{"formula": "Sn2PbCaO6", "sg": "Amm2, #38", "case": "under an applied pressure of 2 GPa", "xc": "GGA-PBE", "unit cell dimension a [Å]": 4.138, "cell length b [Å]": 8.062, "c-axis lattice parameter [Å]": 8.071, "ρ_calc [g cm⁻³]": 7.162, "average nearest-neighbor distance [Å]": 2.152, "minimum first-shell distance around Pb [Å]": 2.497}